| formula | symmetry | system | method | remark | surface energy σ [J m-2] |
|---|---|---|---|---|---|
| HfTi3O | Pm-3m | (100) surface | DFT (PBEsol) | - | 1.7 |
| ordered Mg0.25Hg0.5Zn0.25S | Pmn2_1 | (100) surface | DFT (r2SCAN) | - | 0.4 |
| Zr3P | Pnma | (301) surface | DFT (r2SCAN) | - | 1.9 |
| Hf8Ga4N | P4/mmm | (113) surface | DFT (r2SCAN) | - | 1.8 |
| Mg3PN | Pm-3m | (210) surface | DFT (r2SCAN) | - | 1.4 |
| Ta3P | I-4 | (110) surface | DFT (r2SCAN) | - | 2.3 |
| Rb3LuNb2O8 | P-3m1 | (01-12) surface | DFT (r2SCAN) | - | 0.5 |
| V4N | P3_121 | (01-17) surface | DFT (r2SCAN) | - | 2.2 |
| Cr5B6 | Cmmm | (111) surface, non-spin-polarized | DFT (PBEsol) | - | 2.9 |
| NaCuSi3S7 | P31 | (0001) surface | DFT (r2SCAN) | - | 0.3 |
| Er2RuIr | P4/mmm | (103) surface | DFT (r2SCAN) | - | 1.9 |
| Th4Cr2Co2Si6CSe2 | I4/mmm | (001) surface | DFT (r2SCAN) | - | 0.4 |
| ZnGa2GeP4 | I-4 | (102) surface | DFT (r2SCAN) | - | 0.9 |
| ZnCr5S6 | P-31m | (21-31) surface | DFT (r2SCAN) | perhaps lowered by a distortion | 0.6 |
| FeB-type YPt | - | (210) surface | DFT (r2SCAN) | - | 1.1 |
| LaErIr2 | P4/mmm | (103) surface | DFT (PBEsol) | - | 1.4 |